First-principles data

- bare (110) face of tungsten, reaction HfCp(NMe2)3 → Hf(C5H5)(NMe2)2* + NMe2* (HfCp(NMe2)3 = (cyclopentadienyl)tris(dimethylamido)hafnium) at a full inhibitor layer of ethanol (bound by EtOH → C2H5O* + ½ H2; 6.7 per nm²), less one molecule per cell,, supercell area 1.48 nm², p_gas = 10 Pa: transition-state theory on r²SCAN+rVV10 (remark: not checked against measurements; a higher saddle may lie on the way; a product has no bond to the surface, and might desorb; an unconfirmed saddle; the product can fall back, so it assumes a further step that takes 1 s; the reference layer relaxed to a lower form; with estimated vibrations) log10(r_net / s⁻¹) per site at 150 °C, competing reactions neglected -37.3, log10(r_net / s⁻¹) per site at 250 °C, competing reactions neglected -31.6, log10(r_net / s⁻¹) per site at 350 °C, competing reactions neglected -28.6
- amorphous TiO₂ film surface with an areal OH density of 4.1/nm², reaction O-H* + HfCp2Cl2 → O-Hf(C5H5)Cl2* + CpH (with further changes of bonds; HfCp2Cl2 = dichlorobis(cyclopentadienyl)hafnium), supercell area 1.46 nm², p_gas = 10 Pa: transition-state theory on rev-vdW-DF2//r²SCAN+rVV10 (remark: this method missed its lab check on sticking probabilities; one patch of a glass that a learned potential made; other bonds change too; with estimated vibrations) log10(r_net / s⁻¹) per site at 150 °C, competing reactions neglected 2.5, log10(r_net / s⁻¹) per site at 250 °C, competing reactions neglected 1.6, log10(r_net / s⁻¹) per site at 350 °C, competing reactions neglected 0.9, log10(r_net / s⁻¹) per site at 450 °C, competing reactions neglected 0.5
- hydroxylated monoclinic ZrO2(-111), with 4.5 bridging OH per nm², reaction O-H* + Ru(tmm)(CO)3 → O-Ru(CO)3(tmm·H)* (Ru(tmm)(CO)3 = tricarbonyl(trimethylenemethane)ruthenium) at a full inhibitor layer of butanal (bound by butanal + H* → C4H9O*; 3.0 per nm²), 1.33 nm² cell, gas at 10 Pa: transition-state theory on r²SCAN+rVV10 (remark: not checked against measurements; from a constrained structure, not a true saddle; the product can fall back, so it assumes a further step that takes 1 s; the true top may be higher; with estimated vibrations) log10(r_net / s⁻¹) per site at 150 °C, competing reactions neglected -23.4, log10(r_net / s⁻¹) per site at 250 °C, competing reactions neglected -21.5, log10(r_net / s⁻¹) per site at 350 °C, competing reactions neglected -20.2
- SiOCH, modeled as methylated amorphous SiO₂ with 2.8 Si-CH₃ and 1.4 OH per nm², reaction O-H* + Ru(EtCp)2 → O-Ru(EtCp)* + EtCpH (Ru(EtCp)2 = bis(ethylcyclopentadienyl)ruthenium) at a full inhibitor layer of methanesulfonic acid (bound by MeSO3H + OH* → CH3SO3* + H2O; 0.7 per nm²), supercell area 1.45 nm², p_gas = 10 Pa: transition-state theory on rev-vdW-DF2//r²SCAN+rVV10 (remark: not checked against measurements; one patch of a glass that a learned potential made; the slab may have a lower form; with estimated vibrations) log10(r_net / s⁻¹) per site at 150 °C, competing reactions neglected -23.6, log10(r_net / s⁻¹) per site at 250 °C, competing reactions neglected -18.5, log10(r_net / s⁻¹) per site at 350 °C, competing reactions neglected -15.4
- amorphous InGaZnO₄ film surface with an areal OH density of 6.9/nm², reaction O-H* + Hf(NMe2)4 → O-Hf(NMe2)3* + HNMe2 (Hf(NMe2)4 = tetrakis(dimethylamido)hafnium), supercell area 1.16 nm², p_gas = 10 Pa: transition-state theory on r²SCAN+rVV10 (remark: this method missed its lab check on sticking probabilities; a lower path may exist; a lower, reacted state exists; one patch of a glass that a learned potential made; the slab has a lower form) log10(r_net / s⁻¹) per site at 150 °C, competing reactions neglected 3.9, log10(r_net / s⁻¹) per site at 250 °C, competing reactions neglected 4.1, log10(r_net / s⁻¹) per site at 350 °C, competing reactions neglected 4.0, log10(r_net / s⁻¹) per site at 450 °C, competing reactions neglected 4.0
- bare C54-TiSi2(001), reaction Si(nPr)(OMe)3 → C6H15O3Si* + H* (by C-H scission; Si(nPr)(OMe)3 = trimethoxy(propyl)silane), 1.57 nm² cell, gas at 10 Pa: transition-state theory on optB88-vdW//r²SCAN+rVV10 (remark: r2SCAN+rVV10 missed its lab check on sticking probabilities; a lower, reacted state exists; assumes that the H is carried off; includes a rearrangement of the surface; the slab has a lower form; with estimated vibrations) log10(r_net / s⁻¹) per site at 150 °C, competing reactions neglected -1.9, log10(r_net / s⁻¹) per site at 250 °C, competing reactions neglected 0.8, log10(r_net / s⁻¹) per site at 350 °C, competing reactions neglected 2.4, log10(r_net / s⁻¹) per site at 450 °C, competing reactions neglected 1.9
- clean TiN (100) facet, reaction AlMe2(OiPr) → C5H12AlO* + H* (by C-H scission, with the H going to the surface's N; AlMe2(OiPr) = isopropoxodimethylaluminium), supercell area 1.16 nm², p_gas = 10 Pa: transition-state theory on optB88-vdW//r²SCAN+rVV10 (remark: r2SCAN+rVV10 missed its lab check on sticking probabilities; the product can fall back, so it assumes a further step that takes 1 s) log10(r_net / s⁻¹) per site at 150 °C, competing reactions neglected -16.0, log10(r_net / s⁻¹) per site at 250 °C, competing reactions neglected -13.1, log10(r_net / s⁻¹) per site at 350 °C, competing reactions neglected -11.1, log10(r_net / s⁻¹) per site at 450 °C, competing reactions neglected -9.7
- amorphous HfO2 with 6.7 OH per nm², reaction O-H* + Hf(NEtMe)4 → O-Hf(NEtMe)3* + HNEtMe (Hf(NEtMe)4 = tetrakis(ethylmethylamido)hafnium) at a full inhibitor layer of acetic acid (bound by AcOH + OH* → C2H3O2* + H2O; 6.7 per nm²), less one molecule per cell,, 1.19 nm² cell, gas at 10 Pa: transition-state theory on optB88-vdW//r²SCAN+rVV10 (remark: not checked against measurements; a surface atom is drawn up, over an unknown barrier; crowded by its periodic images; from a constrained structure, not a true saddle; one patch of a glass that a learned potential made; the separated products may be too high; the true top may be higher; with estimated vibrations) log10(r_net / s⁻¹) per site at 150 °C, competing reactions neglected -4.3, log10(r_net / s⁻¹) per site at 250 °C, competing reactions neglected -4.8, log10(r_net / s⁻¹) per site at 350 °C, competing reactions neglected -5.2